* α-cristobalite SiO2(101) with 4.9 single silanols per nm², band of the bend of OH bonded to Si (mixed with the Si-O stretch of OH bonded to Si; motion of the slab's own bonds; 2 modes per cell) at the reacting site before the step O-H* + MoCl5 → O-MoCl4* + HCl, 1.6 nm² cell: PBEsol (remark: not checked against measurements; rough, from few k-points) integrated IR absorption intensity per cell, summed over both in-plane polarisations 210 km/mol
* β-Si3N4(0001) covered with NH2 (6.0 nm⁻²) and NH (6.0 nm⁻²), band of the symmetric N-H stretch of NH2 bonded to Hf (one mode per cell) at the reacting site before the step N-Hf(NH2)(NEtMe)2* + NH3 → N-Hf(NH2)2(NEtMe)* + HNEtMe (earlier: Hf(NEtMe)4 binds at N-H and loses NEtMe as HNEtMe, then NH3 replaces the grafted group's NEtMe with NH2, releasing HNEtMe), slab model with a cell area of 1.5 nm²: r2SCAN+rVV10 (remark: not checked against measurements) absolute IR intensity A per cell (E-field perpendicular to the surface) 1.1 km/mol